{"compound": "HfRu2Cu", "space_group": "P4/mmm, #123", "system": "at 4 gigapascals", "method": "r²SCAN", "cell volume per atom [A^3/atom]": 14.3}
{"compound": "Rb2PtF5", "space_group": "P4/mmm, #123", "method": "PET-MAD-S 1.6 (machine-learned potential)", "bulk modulus B [GPa]": 27}
{"compound": "Sr2PdPt5Al4", "space_group": "Cmmm, #65", "method": "GGA-PBEsol", "cell volume per atom [A^3/atom]": 18.0}
{"compound": "IrPtPd4Au2", "space_group": "I4/mmm", "method": "r²SCAN+rVV10", "remark": "doubtful: the average over energy may be far from the value at the Fermi level itself, and can even change the other way", "density of states within about 0.2 eV of the Fermi energy [states/eV per atom]": 1.161}
{"compound": "C4H4Br2HgN2", "space_group": "C2/c, #15", "method": "r²SCAN+D3(BJ)", "remark": "doubtful", "directionally averaged hole effective mass (harmonic mean) [m_e]": 0.933}
{"compound": "Ba2TaO4", "space_group": "I4/mmm, #139", "system": "+0.8% uniaxial strain parallel to [001]", "method": "HSE06", "calculated VBM–CBM gap [eV]": 0.00}
{"compound": "HfZrNbSb", "space_group": "I4/mmm, #139", "system": "lattice fixed to that of ZrTiNbSb", "method": "r²SCAN+D3(BJ)-ATM", "calculated VBM–CBM gap [eV]": 0.00}
{"compound": "In2GaAlN4", "space_group": "Imm2, #44", "system": "biaxially strained by -1% in the (001) plane", "method": "HSE06", "a-axis lattice constant [angstrom]": 3.372, "cell length b [angstrom]": 9.148, "unit-cell parameter c [angstrom]": 6.812, "density [g/cc]": 6.043, "average distance from each atom to its closest neighbor [angstrom]": 1.962, "shortest bond length from Al to its first coordination sphere [angstrom]": 1.919}
{"compound": "HfTiGe", "space_group": "P-62m, #189", "system": "+1% uniaxial strain parallel to [11-20]", "method": "r²SCAN", "density of states within about 0.2 eV of the Fermi energy [states/eV per atom]": 0.457, "strain energy [meV per atom]": 1.046, "uniaxial tensile stress (negative in compression) [GPa]": 2.069}
{"compound": "Ta3AsS6", "space_group": "P2_1/m, #11", "method": "r²SCAN+D3(BJ)", "density of states within about 0.4 eV of the Fermi energy [states/eV per atom]": 0.405}
{"compound": "HfRuFeGe", "space_group": "F-43m, #216", "system": "lattice fixed to that of TiRuFeGe", "method": "HSE06", "calculated smallest direct gap [eV]": 1.370, "highest spin moment of any atom [μ_B]": 0.000, "median optical transition energy [eV]": 4.188}
{"compound": "Tl2MgH4", "space_group": "I4/mmm, #139", "method": "r²SCAN", "density of states within about 0.2 eV of the Fermi energy [states/eV per atom]": 0.036}
{"compound": "TaRuCo2", "space_group": "I4/mmm, #139", "system": "(001) plane strained biaxially by +1.6%, remaining dimensions unchanged", "method": "GGA-PBEsol", "density of states within about 0.2 eV of the Fermi energy [states/eV per atom]": 0.923, "mean magnitude of the group velocity on the Fermi surface [10⁵ m/s]": 2.728, "strain energy [meV per atom]": 12.66, "average in-plane normal stress (+ tensile, − compressive) [GPa]": 9.682}
{"compound": "Hg8Se3Te5", "space_group": "P3m1, #156", "method": "revPBE0", "remark": "doubtful: the run may have ended in a false, metastable or unconverged electronic or spin state", "calculated smallest direct gap [eV]": 0.395}
{"compound": "Ti3Sn", "space_group": "Cmcm, #63", "system": "biaxially strained by -3% in the (001) plane", "method": "GGA-PBEsol", "cell volume per atom [A^3/atom]": 16.6}
{"compound": "Ba2SiGeTe6", "space_group": "P-1, #2", "system": "ordering with P-1 symmetry, 100% of pairs unlike", "method": "r²SCAN", "electron band mass [m_e]": 0.64}